First-principles data

DFT (r2SCAN) predicts that Sr2AgAu3 [Cm] has a unscreened plasma energy of free electrons of 4.40 eV, a least unscreened plasma energy over polarisations of 3.82 eV, a lowest plasmon of 7.29 eV, a sunlight absorbed by an opaque piece of 43 %, a daylight through a 10 nm film of 31 % and a width of hyperbolic range of 0.00 eV. r2SCAN+U predicts that K₃Co₂F₇ [C2] has a mean Bader charge (K) of 0.89 e, a mean Bader charge (Co) of 1.53 e and a mean Bader charge (F) of -0.82 e. r2SCAN+rVV10 shifted to the HSE06 gap predicts that SrPb₃S₄ [Cmmm] has a refractive index at long wavelengths of 3.14, an electronic permittivity of 9.88, a refractive index at 589 nm of 3.70, a birefringence at long wavelengths of 0.024, a birefringence at 589 nm of 0.041 and an onset of direct absorption at 1 per μm of 1.45 eV. DFT (r2SCAN) predicts that Ag₃Cr₂TiSe₆ [C2/m] has an electrons per atom (filled shells, Se 4p) of 4.7 and a band centre from the Fermi level (filled shells, Se 4p) of -3.60 eV.